Calculated properties

Q: What does DFT (LDA) give for the zirconium orthogermanate(0 0 1) surface [I41/a] (10.5 Å thick layer) (remark: doubtful: it includes the strain energy of another functional's geometry)?
A: The specific surface energy is 1.37 J/m2.

Task: estimate the SevenNet-0 (machine-learned potential) result for B1 calcium monoselenide.
Answer: modulus of rigidity (Hill average) 24.37 GPa, VRH-averaged elastic modulus E 61.91 GPa, c11 86.02 GPa, c12 24.42 GPa, c44 20.82 GPa and Hill-averaged Poisson ratio 0.271